Calculated properties

When a MoZnBa2O6(110) slab (space group Fm-3m) (11.6 Å film) is calculated with PBE, the mean NN distance is 2.104 Å, the extent of the slab's atomic coordinates along the surface normal is 11.24 Å and the shortest interatomic contact is 1.777 Å. When a NiCoGe2(010) slab (space group Pmc21) (17.9 Å film) is calculated with PBE, the N(E) within ~0.2 eV of EF is 0.385 states/eV per atom. We ran PET-OMAD-S (machine-learned potential) on the (11-20) surface of SiGe (space group P-3m1) (5.9 Å film, hydrogen-capped) and found that its γ (relative to bulk and molecular H2) is 0.218 J/m2. When the (11-20) surface of RuIr (space group P-6m2) (6.8 Å film) is calculated with PBE, the N(E) within ~0.2 eV of EF is 1.390 states/eV per atom. We ran PBE on a neutral fluorine vacancy defect (VF) in AgHF2 (space group R-3m) (52-atom cell, from the pure elements) and found that its formation enthalpy is 3.74 eV. We ran PBEsol on a ZrHfH4(010) slab (space group C2/m) (3.5 Å film) and found that its N(E) within ~0.2 eV of EF is 0.336 states/eV per atom. When a neutral hafnium vacancy defect (VHf) (8-fold site) in TiHf3O8 (space group I-42m) (24-atom cell, from the pure elements) is calculated with PBEsol (remark: doubtful), the formation enthalpy is 16.90 eV. When a neutral lattice vacancy (VNi) in fcc Ni (27-atom cell) is calculated with PBE, the N(E) within ~0.4 eV of EF is 1.554 states/eV per atom, the electron spin polarization in an energy window around EF is -69.77 %, the cell spin magnetic moment is 16.68 Bohr magnetons and the largest local spin magnetic moment μ_spin is 0.715 Bohr magnetons. We ran PET-OMat-S (machine-learned potential) on a Cu2LiF5(001) slab (space group Cmcm) (9.7 Å film) and found that its surface energy per unit area is 0.26 J/m2. When a neutral phosphorus vacancy defect (VP) in BP (space group P63/mmc) (48-atom cell, P-rich) is calculated with LAK (remark: doubtful: it includes the strain energy of another functional's geometry), the formation enthalpy is 6.94 eV. When MoWTe4 (space group Cm) is calculated with PBE+D3(BJ) (remark: doubtful), the static k value is 18.6. When neutral antisite gallium on the phosphorus sublattice (GaP) (site 3 of 4) in Al3Ga2P4As (space group Cm) (30-atom cell, from the pure elements) is calculated with PET-OMat-S+D3(BJ) (machine-learned potential), the formation enthalpy is 3.53 eV. When a neutral Ga interstitial in Sc2InGaO6 (space group R3) (40-atom cell, from the pure elements) is calculated with PBEsol, the formation enthalpy is 5.28 eV. When an Al3Ga2NP4(010) slab (space group Cm) (5.6 Å film) is calculated with HSE06@PBE, the conduction band minimum below the vacuum level is 4.60 eV. We ran HSE06@PBE on an isolated sheet of In2SbI (space group P63mc) (2 layers) (remark: doubtful) and found that its ionization potential is 4.73 eV. We ran BLYP on a TiZrN2(110) slab (space group P4/mmm) (4.4 Å film) and found that its N(E) within ~0.2 eV of EF is 0.525 states/eV per atom.